DFT results

Au (Fm-3m, #225), unsupported nanowire of diameter 1.47 nm with its axis along [111], made, 69 atoms per repeat, 300 K, current along the wire by PBEsol on rescaled r2SCAN geometries (remark: not checked against measurements) → ballistic conductance at -0.2 eV relative to the Fermi level 12.3 G₀, ballistic conductance at +0.2 eV relative to the Fermi level 11.2 G₀
Ni2Al3 (P-3m1, #164), unsupported nanowire of diameter 1.06 nm with its axis along [0001], made, 32 atoms per repeat, as Al19Ni13, 300 K, current along the wire by r2SCAN meta-GGA (remark: not checked against measurements) → ballistic conductance 8.60 G₀, ballistic Landauer conductance per cross-sectional area G/A 0.751 ×10¹⁵ S/m², ratio of ballistic conductance per cross-sectional area to that of the bulk 1.76, conductivity normalised by its bulk value at the same constant τ 1.16
TiSi (Pnma), free-standing 1.36 nm diameter [010] nanowire, 36 atoms per repeat, as Ti18Si18, 300 K, current along the wire by r2SCAN meta-GGA (remark: not checked against measurements; magnetic here, unlike the bulk, perhaps spuriously; functionals differ widely on its moments; another spin state competes) → ballistic conductance at -0.2 eV relative to the Fermi level 5.27 G₀, ballistic conductance at -0.1 eV relative to the Fermi level 4.04 G₀, ballistic conductance at +0.1 eV relative to the Fermi level 4.34 G₀, ballistic conductance at +0.2 eV relative to the Fermi level 3.38 G₀
OsSi (Pm-3m, #221), unsupported nanowire of diameter 0.48 nm with its axis along [110], made, 6 atoms per repeat, as Os3Si3, 300 K, current along the wire by r2SCAN meta-GGA (remark: not checked against measurements; partly reconstructed from the ideal cut; gapped, so only thermal carriers conduct and the value is very unsure; another spin state competes) → ballistic conductance 0.216 G₀, ballistic Landauer conductance per cross-sectional area G/A 0.0914 ×10¹⁵ S/m², ratio of ballistic conductance per cross-sectional area to that of the bulk 0.200, conductivity normalised by its bulk value at the same constant τ 0.0296
NbP (I41md, #109), unsupported nanowire of diameter 1.21 nm with its axis along [100], made, 24 atoms per repeat, as Nb12P12, 300 K, current along the wire by r2SCAN meta-GGA (remark: not checked against measurements; magnetic here, unlike the bulk, perhaps spuriously; functionals differ widely on its moments; another spin state competes) → ballistic conductance at -0.2 eV relative to the Fermi level 4.82 G₀, ballistic conductance at -0.1 eV relative to the Fermi level 5.22 G₀, ballistic conductance at +0.1 eV relative to the Fermi level 5.52 G₀, ballistic conductance at +0.2 eV relative to the Fermi level 5.79 G₀
Pt2Al3 (P-3m1, #164), unsupported nanowire of diameter 0.98 nm with its axis along [2-1-10], made, 20 atoms per repeat, as Al12Pt8, 300 K, current along the wire by r2SCAN meta-GGA (remark: not checked against measurements; partly reconstructed from the ideal cut) → ballistic conductance 8.23 G₀, ballistic Landauer conductance per cross-sectional area G/A 0.843 ×10¹⁵ S/m², ratio of ballistic conductance per cross-sectional area to that of the bulk 1.74, conductivity normalised by its bulk value at the same constant τ 1.09
HfN (Fm-3m, #225), unsupported nanowire of diameter 0.6 nm with its axis along [110], made, 8 atoms per repeat, as Hf4N4, 300 K, current along the wire by r2SCAN meta-GGA (remark: not checked against measurements; magnetic here, unlike the bulk, perhaps spuriously; another spin state competes) → ballistic conductance at -0.2 eV relative to the Fermi level 1.48 G₀, ballistic conductance at -0.1 eV relative to the Fermi level 1.31 G₀, ballistic conductance at +0.1 eV relative to the Fermi level 1.35 G₀, ballistic conductance at +0.2 eV relative to the Fermi level 1.97 G₀
TiAl (P4/mmm, #123), unsupported nanowire of diameter 1.01 nm with its axis along [100], made, indices of the four-atom cell, 20 atoms per repeat, as Al10Ti10, 300 K, current along the wire by PBEsol on rescaled r2SCAN geometries (remark: not checked against measurements) → ballistic conductance at -0.2 eV relative to the Fermi level 3.70 G₀, ballistic conductance at -0.1 eV relative to the Fermi level 3.70 G₀, ballistic conductance at +0.1 eV relative to the Fermi level 3.90 G₀, ballistic conductance at +0.2 eV relative to the Fermi level 4.79 G₀
WSi2 (I4/mmm, #139), unsupported nanowire of diameter 2.04 nm with its axis along [100], made, 78 atoms per repeat, as W26Si52, 300 K, current along the wire by PBEsol on rescaled r2SCAN geometries (remark: not checked against measurements; functionals differ widely on its moments; its moments gain little, and may vanish with more k-points) → ballistic conductance 14.5 G₀, ballistic Landauer conductance per cross-sectional area G/A 0.346 ×10¹⁵ S/m², ratio of ballistic conductance per cross-sectional area to that of the bulk 2.55, conductivity normalised by its bulk value at the same constant τ 0.973
Cu3Al (Pmmn, #59), unsupported nanowire of diameter 0.76 nm with its axis along [100], made, with the a axis shorter than b, 16 atoms per repeat, as Al4Cu12, 300 K, current along the wire by RPBE on rescaled r2SCAN geometries (remark: not checked against measurements) → ballistic conductance at -0.2 eV relative to the Fermi level 8.29 G₀, ballistic conductance at -0.1 eV relative to the Fermi level 6.55 G₀, ballistic conductance at +0.1 eV relative to the Fermi level 6.31 G₀, ballistic conductance at +0.2 eV relative to the Fermi level 6.05 G₀
Al3Zr (I4/mmm, #139), unsupported nanowire of diameter 0.48 nm with its axis along [110], made, D023 structure, 6 atoms per repeat, as Al4Zr2, 300 K, current along the wire by r2SCAN meta-GGA (remark: not checked against measurements; magnetic here, unlike the bulk, perhaps spuriously; a lower magnetic state may have been missed) → ballistic conductance 1.03 G₀, ballistic Landauer conductance per cross-sectional area G/A 0.436 ×10¹⁵ S/m², ratio of ballistic conductance per cross-sectional area to that of the bulk 1.02, conductivity normalised by its bulk value at the same constant τ 0.531, majority-spin fraction of the ballistic conductance 51 %
Co (Fm-3m), free-standing 0.99 nm diameter [110] nanowire, 18 atoms per repeat, 300 K, current along the wire by DFT (PBEsol) (remark: not checked against measurements; a lower magnetic state may have been missed) → ballistic conductance 13.7 G₀, ballistic Landauer conductance per cross-sectional area G/A 1.39 ×10¹⁵ S/m², ratio of ballistic conductance per cross-sectional area to that of the bulk 0.835, conductivity normalised by its bulk value at the same constant τ 0.879, majority-spin fraction of the ballistic conductance 44 %
Al2Sc (Fd-3m, #227), unsupported nanowire of diameter 1.19 nm with its axis along [110], made, 33 atoms per repeat, as Al22Sc11, 300 K, current along the wire by PBEsol on rescaled r2SCAN geometries (remark: not checked against measurements) → ballistic conductance at -0.2 eV relative to the Fermi level 4.63 G₀, ballistic conductance at -0.1 eV relative to the Fermi level 5.20 G₀, ballistic conductance at +0.1 eV relative to the Fermi level 3.97 G₀, ballistic conductance at +0.2 eV relative to the Fermi level 3.25 G₀
OsAl (Pm-3m, #221), unsupported nanowire of diameter 0.45 nm with its axis along [111], made, 6 atoms per repeat, as Al3Os3, 300 K, current along the wire by PBEsol on rescaled r2SCAN geometries (remark: not checked against measurements) → ballistic conductance at -0.2 eV relative to the Fermi level 3.96 G₀, ballistic conductance at -0.1 eV relative to the Fermi level 4.00 G₀, ballistic conductance at +0.1 eV relative to the Fermi level 3.99 G₀, ballistic conductance at +0.2 eV relative to the Fermi level 3.96 G₀
WC (P-6m2), free-standing 1.59 nm diameter [0001] nanowire, 54 atoms per repeat, as W27C27, 300 K, current along the wire by r2SCAN meta-GGA (remark: not checked against measurements; magnetic here, unlike the bulk, perhaps spuriously; functionals differ widely on its moments) → ballistic conductance at -0.2 eV relative to the Fermi level 14.4 G₀, ballistic conductance at -0.1 eV relative to the Fermi level 12.1 G₀, ballistic conductance at +0.1 eV relative to the Fermi level 12.7 G₀, ballistic conductance at +0.2 eV relative to the Fermi level 16.0 G₀
IrSi (Pnma, #62), unsupported nanowire of diameter 1.07 nm with its axis along [001], made, 40 atoms per repeat, as Ir20Si20, 300 K, current along the wire by r2SCAN meta-GGA (remark: not checked against measurements) → ballistic conductance at -0.2 eV relative to the Fermi level 4.28 G₀, ballistic conductance at -0.1 eV relative to the Fermi level 3.24 G₀, ballistic conductance at +0.1 eV relative to the Fermi level 4.30 G₀, ballistic conductance at +0.2 eV relative to the Fermi level 4.23 G₀
Os2Al3 (I4/mmm, #139), unsupported nanowire of diameter 0.44 nm with its axis along [110], made, 5 atoms per repeat, as Al3Os2, 300 K, current along the wire by RPBE on rescaled r2SCAN geometries (remark: not checked against measurements; partly reconstructed from the ideal cut) → ballistic conductance 1.65 G₀, ballistic Landauer conductance per cross-sectional area G/A 0.805 ×10¹⁵ S/m², ratio of ballistic conductance per cross-sectional area to that of the bulk 1.44, conductivity normalised by its bulk value at the same constant τ 1.58, majority-spin fraction of the ballistic conductance 63 %
AuAl2 (Fm-3m, #225), unsupported nanowire of diameter 0.83 nm with its axis along [100], made, 18 atoms per repeat, as Al12Au6, 300 K, current along the wire by PBEsol on rescaled r2SCAN geometries (remark: not checked against measurements) → ballistic conductance 3.54 G₀, ballistic Landauer conductance per cross-sectional area G/A 0.508 ×10¹⁵ S/m², ratio of ballistic conductance per cross-sectional area to that of the bulk 0.684, conductivity normalised by its bulk value at the same constant τ 0.343
Pd2Si (P-62m), free-standing 0.47 nm diameter [2-1-10] nanowire, 8 atoms per repeat, as Pd5Si3, 300 K, current along the wire by PBEsol on rescaled r2SCAN geometries (remark: not checked against measurements; partly reconstructed from the ideal cut; functionals differ widely on its moments; another spin state competes) → ballistic conductance at -0.1 eV relative to the Fermi level 1.54 G₀, ballistic conductance at +0.1 eV relative to the Fermi level 1.52 G₀
PdSi (Pnma, #62), unsupported nanowire of diameter 0.47 nm with its axis along [010], made, 4 atoms per repeat, as Pd2Si2, 300 K, current along the wire by PBEsol on rescaled r2SCAN geometries (remark: not checked against measurements) → ballistic conductance at -0.2 eV relative to the Fermi level 1.99 G₀, ballistic conductance at -0.1 eV relative to the Fermi level 1.56 G₀, ballistic conductance at +0.1 eV relative to the Fermi level 1.62 G₀, ballistic conductance at +0.2 eV relative to the Fermi level 2.96 G₀
Al3Ti (I4/mmm), free-standing 0.94 nm diameter [110] nanowire, D022 structure, 24 atoms per repeat, as Al18Ti6, 300 K, current along the wire by RPBE on rescaled r2SCAN geometries (remark: not checked against measurements) → ballistic conductance 3.04 G₀, ballistic Landauer conductance per cross-sectional area G/A 0.330 ×10¹⁵ S/m², ratio of ballistic conductance per cross-sectional area to that of the bulk 0.690, conductivity normalised by its bulk value at the same constant τ 0.375, majority-spin fraction of the ballistic conductance 34 %
Mo (Im-3m), free-standing 0.42 nm diameter [110] nanowire, 4 atoms per repeat, 300 K, current along the wire by r2SCAN meta-GGA (remark: not checked against measurements) → ballistic conductance at -0.2 eV relative to the Fermi level 3.85 G₀, ballistic conductance at -0.1 eV relative to the Fermi level 3.99 G₀, ballistic conductance at +0.1 eV relative to the Fermi level 3.98 G₀, ballistic conductance at +0.2 eV relative to the Fermi level 3.97 G₀
Al3Hf (I4/mmm, #139), unsupported nanowire of diameter 1.05 nm with its axis along [100], made, D022 structure, 20 atoms per repeat, as Al15Hf5, 300 K, current along the wire by r2SCAN meta-GGA (remark: not checked against measurements; partly reconstructed from the ideal cut) → ballistic conductance at -0.2 eV relative to the Fermi level 6.03 G₀, ballistic conductance at -0.1 eV relative to the Fermi level 6.71 G₀, ballistic conductance at +0.1 eV relative to the Fermi level 6.45 G₀, ballistic conductance at +0.2 eV relative to the Fermi level 6.00 G₀
TaSi2 (P6222), free-standing 0.65 nm diameter [0001] nanowire, 15 atoms per repeat, as Ta5Si10, 300 K, current along the wire by PBEsol on rescaled r2SCAN geometries (remark: not checked against measurements; partly reconstructed from the ideal cut) → ballistic conductance 2.00 G₀, ballistic Landauer conductance per cross-sectional area G/A 0.472 ×10¹⁵ S/m², ratio of ballistic conductance per cross-sectional area to that of the bulk 1.37, conductivity normalised by its bulk value at the same constant τ 0.966